According to r²SCAN, Sc3CO2 (space group C2/c) has an atomic volume of 11.5 Å³ per atom.
At the r²SCAN level, KNaO (space group P4/nmm) shows a net magnetization of 0.00 μ_B/atom.
According to Boltzmann equation in r²SCAN, GaGeO3 (space group P-31m) has a coherence fraction κ_C/(κ_P + κ_C) at 300 K from r2SCAN BTE calculations of 1.58 %, a ratio of κ_L in the most conductive direction to that in the least conductive at 300 K (Boltzmann transport, r²SCAN) of 1.49, a smallest eigenvalue of the κ_L tensor at 300 K (r2SCAN-BTE) of 20.09 W/(m·K), a mean fractional phonon linewidth at T = 300 K from r²SCAN Boltzmann transport calculations of 1.28 % and an orientationally averaged κ_lat at 300 K from r2SCAN of 26.7 W/(m·K).
According to r²SCAN, the Ca-Ni-In compound Ca2Ni2In (space group Cmmm) has an atomic volume of 21.4 Å³ per atom.
According to phonons alone in r²SCAN, at 300 K, CrB-type strontium monogermanide (space group Cmcm) has a r2SCAN electron mean free path at 300 K, including any spin-orbit correction of 11.7 nm and a resistivity due to electron-phonon scattering at 300 K of 36.47 micro-ohm cm.
According to perturbation theory (r²SCAN), ZrSnO3 (zirconium tin oxide) (space group R3m) (temperature: 900, bands: hse06, carriers: holes, doping: 19) has an ε_∞ used in AMSET of 5.3.
According to r²SCAN, quasi-harmonic to first order, Co9Ge4B2 (space group I-42m) has a mean linear thermal expansion coefficient at 300 K from r2SCAN of 12.1 ppm/K, a mean linear CTE (300–1000 K, r2SCAN) of 13.4 ppm/K, a thermodynamic Gruneisen parameter γ_th at T = 300 K from the r2SCAN meta-GGA of 2.01 and an α_V B_T (300 K, r²SCAN) of 6.91 MPa/K.
At the r²SCAN+rVV10, harmonic level, InGeTe (space group P3m1) shows a r2SCAN frequency of the softest cell-doubling mode (imaginary shown as negative) of 31 cm-1, a highest Γ-point phonon frequency without LO-TO splitting (r2SCAN) of 138 cm-1, a r2SCAN frequency of the lowest optical mode at Γ (negative values denote imaginary frequencies) of 64 cm-1, a mean phonon wavenumber at the r²SCAN level of 84 cm-1, a r2SCAN ZPE of 15.6 meV/atom and a ratio of the frequencies just above and just below the lowest phonon gap in r2SCAN (1 for a gapless spectrum) of 1.